{"formula": "amorphous In-Ga-Zn oxide (In:Ga:Zn = 2:1:3)", "case": "Zn atom (bonded to 4 O at 1.88 to 2.11 Å), defect-free, quenched sample 4", "xc": "HSE06 on r²SCAN geometries", "remark": "such values missed their lab check; a learned potential made the glass", "⁶⁷Zn NMR quadrupolar coupling parameter C_Q [MHz]": -29.3}